{"formula": "gas-phase dissociative electron attachment e⁻ + Sb(vinyl)3 → Sb(vinyl)2 + C2H3⁻", "xc": "B2GP-PLYP-D3(BJ)//ωB97X-D3(BJ)", "remark": "not checked against measurements", "thermochemical onset at 0 K [eV]": 2.13}
{"formula": "e + OsOCl3 → O + OsCl3+ + 2e (dissociative ionization, gas phase)", "xc": "B2GP-PLYP-D3(BJ)//ωB97X-D3(BJ)", "remark": "not checked against measurements", "thermochemical onset at 0 K [eV]": 14.07}
{"formula": "gas-phase dissociative electron attachment e⁻ + SiH2Et2 → SiH2Et + C2H5⁻", "xc": "r2SCAN-D4//ωB97X-D3(BJ)", "remark": "not checked against measurements", "thermochemical onset at 0 K [eV]": 3.73}
{"formula": "the gas-phase ion-pair formation e⁻ + SnEt2 → SnEt⁺ + C2H5⁻ + e⁻", "xc": "PBE0-D3(BJ)//ωB97X-D3(BJ)", "remark": "not checked against measurements", "thermochemical onset at 0 K [eV]": 9.17}
{"formula": "the gas-phase dissociative electron attachment e⁻ + Rh(NH2)(OAc)2 → Rh(OAc)2 + NH2⁻", "xc": "B2GP-PLYP-D3(BJ)//ωB97X-D3(BJ)", "remark": "not checked against measurements", "thermochemical onset at 0 K [eV]": 1.34}
{"formula": "the gas-phase dissociative electron attachment e⁻ + CoCl2(OH2) → CoCl(OH2) + Cl⁻", "xc": "CCSD(T)//ωB97X-D3(BJ)", "remark": "not checked against measurements", "thermochemical onset at 0 K [eV]": 0.28}
{"formula": "electron-impact dissociative attachment of CF2Cl2 gas forming CFCl2 and F⁻", "xc": "PBE0-D3(BJ)//ωB97X-D3(BJ)", "remark": "not checked against measurements", "thermochemical onset at 0 K [eV]": 1.51}
{"formula": "the gas-phase dissociative electron attachment e⁻ + WCl5(OH2) → WCl4(OH2) + Cl⁻", "xc": "B2GP-PLYP-D3(BJ)//ωB97X-D3(BJ)", "remark": "not checked against measurements", "thermochemical onset at 0 K [eV]": -0.72}
{"formula": "dissociative electron attachment to gas-phase Ca(OH)2 forming OH⁻ and Ca(OH)", "xc": "B2GP-PLYP-D3(BJ)//ωB97X-D3(BJ)", "remark": "not checked against measurements", "thermochemical onset at 0 K [eV]": 2.84}
{"formula": "gas-phase dissociative ionization e⁻ + Nb(NtBu)Cl2 → Nb(NtBu)Cl⁺ + Cl + 2 e⁻", "xc": "r2SCAN-D4//ωB97X-D3(BJ)", "remark": "not checked against measurements", "thermochemical onset at 0 K [eV]": 11.76}
{"formula": "O⁺ fragment ion production via e⁻ + AsOBr → AsBr + O⁺ + 2e⁻ in the gas phase", "xc": "B2GP-PLYP-D3(BJ)//ωB97X-D3(BJ)", "remark": "not checked against measurements", "thermochemical onset at 0 K [eV]": 18.78}
{"formula": "e + InCl2(PH3) → Cl + InCl(PH3)+ + 2e (dissociative ionization, gas phase)", "xc": "B2GP-PLYP-D3(BJ)//ωB97X-D3(BJ)", "remark": "not checked against measurements", "thermochemical onset at 0 K [eV]": 10.31}